Simulation summary

| Formula | Symmetry | System | Theory | Remark | Result |
|---|---|---|---|---|---|
| amorphous SiO2 with 4.1 OH/nm² | - | reaction Mo(CO)6 → Mo(CO)5* + CO at a full inhibitor layer of bis(dimethylamino)dimethylsilane (bound by SiMe2(NMe2)2 + H* → SiC4H12N* + C2H7N; 2.1 per nm²), less one molecule per cell,, 1.45 nm² periodic slab, gas held at 10 Pa | transition-state theory on optB88-vdW//r2SCAN+rVV10 | not checked against measurements; one patch of a glass that a learned potential made; the reference layer relaxed to a lower form; the slab has a lower form; with estimated vibrations | Arrhenius activation energy of the reaction from the adsorbed state at 250 °C 1.38 eV; base-10 logarithm of the unimolecular rate constant from the adsorbed state in s⁻¹ at 250 °C -0.4; log10 of the back-reaction rate constant in s⁻¹ at 250 °C 10.7; Arrhenius activation energy of the gaseous product's desorption step, 250 °C 0.16 eV; log10 k_des (k_des in s⁻¹) for the gaseous product at 250 °C 12.0; lg of the reactive collision probability at the surface at 250 °C -10.2 |
| Mo | Im-3m | free-standing 1.37 nm thick (111) film, 15 atomic layers, 300 K, current along [1-21] | PBEsol on rescaled r2SCAN geometries | not checked against measurements | conductance per unit width in the ballistic limit 9.29 G₀/nm; ballistic conductance per unit area 0.531 ×10¹⁵ S/m²; ballistic conductance per unit area relative to bulk 0.415; ratio of electrical conductivity to that of the bulk for a common constant relaxation time 0.144 |
| bare Ru(0001) | - | reaction HfCp2Cl2 → Hf(C5H5)2Cl* + Cl* (HfCp2Cl2 = dichlorobis(cyclopentadienyl)hafnium) at a full inhibitor layer of butanethiol (bound by BuSH → C4H9S* + ½ H2; 5.7 per nm²), 1.57 nm² cell | rev-vdW-DF2//r2SCAN+rVV10 | not checked against measurements; a surface atom is drawn up, over an unknown barrier; from a constrained structure, not a true saddle; the inhibitors move aside, over an unknown barrier | transition-state energy relative to the separated reactants 5.49 eV; E_TS − E_IS, with the adsorbed state as initial state (IS) 5.99 eV; change in transition-state energy on inhibition, inhibited minus uninhibited, most favourable site on each surface 7.21 eV |
| surface-hydroxylated m-HfO2(-111) (2.3 OH_t and 2.3 OH_br per nm²) | - | surface O atom (bonded to 2 H and Hf; 0.5 Å above the adsorbate-free surface's top heavy atom) beside intact adsorbed CoCp(CO)2, surface coverage 0.76 nm⁻² | r2SCAN+rVV10 | a bond of the surface opens | d_min(O–H) 0.96 Å; longest O–H bond 0.97 Å; r(O-Hf) 2.30 Å |
| reaction Ti(NH2)CpCl* → TiCpCl* + NH2* on N/Ti-terminated TiN(100) | - | - | harmonic transition-state theory on optB88-vdW//rev-vdW-DF2 | the same calculation in rev-vdW-DF2 missed its lab check on barriers | log10 of the rate constant of the forward reaction in s⁻¹ at 200 °C -0.2; log10 of the rate constant of the forward reaction in s⁻¹ at 300 °C 2.0; log10 of the rate constant of the forward reaction in s⁻¹ at 400 °C 3.6; log10 of the reverse reaction rate per site in s⁻¹ at unit coverages and 300 °C 10.8 |
| ZnGaInO4 | P2/m, no. 10 | complex of a F dopant on an O site and interstitial F, Ga and Zn ordered in rows, charge +1, spin 1/2, on the O site with 2 Ga and 2 Zn at a mean 1.99 Å, about C1 symmetry, nucleus: F with 1 Ga at 1.83 Å, part of the defect, 4.05 Å from the atom with the most spin | r2SCAN on HSE06 geometries | - | site spin magnetisation (Voronoi-cell integration) 0.001 electrons |
| H2S adsorbed on fluorinated α-Al2O3(0001), with 15.3 bridging F per nm² | - | coverage 0.73 per nm², intact | r2SCAN+rVV10 | - | deformation energy of the surface 0.00 eV; adsorbate distortion energy 0.00 eV; adsorbate-surface interaction energy relative to the deformed fragments -0.15 eV; non-local van der Waals contribution to the adsorption energy -0.10 eV; zero-point vibrational energy difference upon adsorption 0.03 eV; highest adsorbate harmonic frequency 2718 1/cm |
| α-Ge | - | Ag at a substitutional site, at the measured lattice, charge -3, atom: Ge with 1 Ag at 2.42 Å and 3 Ge at 2.43 Å, 2.4 Å from the defect | PBEsol ΔSCF on r2SCAN geometries | such values missed their lab check; one k-point can split like atoms by about 0.3 eV; less sure, as charge may have moved towards the hole | Ge 2p core-level binding energy shift from the defect-free crystal -1.18 eV |
| bare W(110) surface | - | surface W atom (bonded to 10 W, and to 3 C of the adsorbate; 0.1 Å above the adsorbate-free surface's top heavy atom) beside intact adsorbed pyridine, surface coverage 0.88 nm⁻² | r2SCAN on r2SCAN+rVV10 geometries | - | net Bader charge of the tungsten atom in the ground state 0.32 e; Q_Bader of W (final state, incl. core-hole charge) -0.28 e |
| diamond cubic Si | Fd-3m, no. 227 | complex of Au at a substitutional site and In at a substitutional site, total magnetic moment 2 μB for q = 0 and 1 μB for q = -1 | DFT (r2SCAN) | the spin is unsure; this method missed its lab check | (0/−1) defect level above the top of the valence band 0.48 eV; (0/−1) defect level below the bottom of the conduction band 0.29 eV |
| gas-phase dissociative electron attachment e⁻ + AlH(vinyl) → Al(vinyl)⁻ + H | - | - | ωB97M-V//ωB97X-D3(BJ) | not checked against measurements | minimum energy thermochemically required for the reaction at 0 K 1.83 eV |
| an N dangling bond (backed by two Si) with added H near the interface of Si4O5N2 on Si(001) | - | 3.7 Å into the amorphous Si4O5N2 from interface 2 | HISS | one site in one model; a lower structure may be missing; not checked against measurements | binding energy with respect to atomic H (positive = exothermic binding), q = 0 → 0 5.19 eV; binding energy referenced to a single H atom in vacuum (p-type limit with E_F at the Si VBM, positive for exothermic binding) 5.19 eV; BE relative to gas-phase atomic H (E_F = (E_C + E_V)/2 of Si, positive = favorable binding) 4.74 eV; energy gained on binding a free hydrogen atom when the Fermi level lies at the conduction band minimum of silicon 4.04 eV |
| reaction of W(CH3)6(g) with Si2H6(g) to give WSi2(s), 3 H2(g) and 6 CH3(g) | - | - | r2SCAN+rVV10//rev-vdW-DF2 | this method missed its lab check, putting depositions too far uphill | electronic energy of reaction 5.10 eV; free energy change of the reaction at 200 °C, 1 bar of each gas -0.17 eV; free energy change of the reaction at 300 °C, 1 bar of each gas -1.12 eV; free energy change of the reaction at 400 °C, 1 bar of each gas -2.07 eV |
| O vacancy near the interface of amorphous HfO2 on one-layer WSe2 | - | d = 4.2 Å from interface 2 into a-HfO2, local coordination 3 × Hf | HSE06+D3(BJ) | one site in one model; a metastable level; not converged with the cell's size; this method missed its lab check | trap energy above the valence band of 1L WSe2, +1/0 transition 1.38 eV; transition level below conduction band of monolayer WSe2 (+1/0) 0.37 eV; (+1/0) charge transition level above the a-HfO2 VBM 3.68 eV; CTL (+1/0) depth below the a-HfO2 CBM 1.87 eV |
| wurtzite BeO | - | interstitial Ru | DFT (r2SCAN) | - | shortest Ru–Be bond length, q = -1 1.86 Å; shortest Ru–Be bond length, q = -2 1.89 Å; shortest Ru–Be bond length, q = -4 1.90 Å |
| unsupported (100) slab of rutile TiO2 (space group P42/mnm) containing 6 cation layers | - | 8 adsorbed H2O per face in a 2×2 cell (54 Å²) | LDA on r2SCAN+rVV10 geometries | the same calculation in r2SCAN+rVV10 missed its lab check | surface energy (mean of both faces, relative to the crystal and free H2O at 0 K) -1.76 J/m2; adsorption energy per H2O relative to the bare film (negative if favorable) -1.197 eV |